ScPt5In2 [I4/mmm] (+1.5% biaxial strain in the (001) plane) was studied in r2SCAN meta-GGA, where its near-Fermi-level density of states (DOS, window half-width ≈ 0.2 eV) equals 0.257 states/eV per atom, its ΔE vs. the undeformed cell equals 4.797 meV/atom and its half-trace of the in-plane stress tensor (compression negative) equals 2.928 GPa.
Within PET-OMat-S (machine-learned potential), Mn4AgAl5 [P4/mmm] is found to have a bulk modulus of 126 GPa.
Within HSE06 hybrid DFT, cubic LuIn$_{3}$ [Pm$\bar{3}$m] is found to have a theoretical E$_{g}$ of 0.00 eV. Measurements on LuIn3 (Pm-3m) find a band gap of 0 eV (AuCu3 type, a metal, no gap).
hexagonal zirconium ditelluride [P6$_{3}$mc] (+3.6% uniaxial strain along [11-20], other dimensions held) was studied in r2SCAN+rVV10, where its near-Fermi-level density of states (DOS, window half-width ≈ 0.2 eV) equals 0.210 states/eV per atom.
Within DFT (PBEsol), BaYPb [I4/mmm] is found to have a theoretical E$_{g}$ of 0.00 eV.
trigonal HfSnS$_{4}$ [P$\bar{3}$m1] was studied in r2SCAN+D3(BJ), where its electron band mass equals 0.55 m₀.
rhombohedral ordered Hg$_{0.75}$Zn$_{0.25}$Te [R3m] was studied in HSE06 hybrid DFT, where its volume equals 33.7 Å³/atom.
Within SevenNet-l3i5 (machine-learned potential), Yb3Ag2HgGe3 [Imm2] is found to have a formation energy from the elements of -0.51 eV per atom.
orthorhombic AgSbSe [Pnma] was studied in HSE06 hybrid DFT, where its theoretical E$_{g}$ (direct) equals 0.679 eV.
Ba2MgSe2F2 [P-4m2] was studied in r2SCAN meta-GGA, where its elastic constant C$_{33}$ equals 65.32 GPa, its elastic constant C$_{44}$ equals 32.42 GPa, its polycrystalline Poisson's ratio ν (Hill average) equals 0.276, its polycrystalline longitudinal elastic wave velocity v$_{l}$ equals 4.197 km/s, its shear sound speed (polycrystalline) equals 2.334 km/s and its elastic Debye temperature θ$_{D}$ equals 266.2 K.
Within rVV10, tetragonal RbTl$_{2}$TaSe$_{4}$ [I$\bar{4}$2m] is found to have a hole eff. mass (directional harmonic avg.) of 0.536 m₀.
hexagonal Sr$_{2}$NiCu [P6$_{3}$/mmc] was studied in r2SCAN meta-GGA, where its near-Fermi-level density of states (DOS, window half-width ≈ 0.2 eV) equals 0.753 states/eV per atom, its VRH shear modulus G equals 10.91 GPa, its E$_{VRH}$ equals 28.74 GPa, its elastic constant C$_{11}$ equals 61.71 GPa, its elastic constant C$_{12}$ equals 24.40 GPa and its elastic constant C$_{13}$ equals 9.58 GPa.
Within HSE06+BSE, rhombohedral strontium hafnate [R$\bar{3}$c] is found to have a ground-state direct-exciton binding energy of 0.571 eV and a refractive index at 589 nm including excitonic effects of 2.067.
Within HSE06+D3(BJ), triclinic C$_{17}$H$_{10}$N$_{5}$O$_{8}$Se$_{4}$ [P$\bar{1}$] (remark: doubtful: the cell isn't fully relaxed) is found to have a lowest optical phonon frequency at Γ (imaginary shown as negative) of 24.90 1/cm.
rhombohedral ordered K$_{0.5}$Na$_{0.5}$BaBr$_{3}$ [R3] was studied in BLYP, where its electron band mass equals 0.38 m₀.
half-Heusler TiPtGe [F-43m] (+0.75% uniaxial strain along [110]) was studied in DFT (PBEsol), where its theoretical E$_{g}$ (direct) equals 1.784 eV.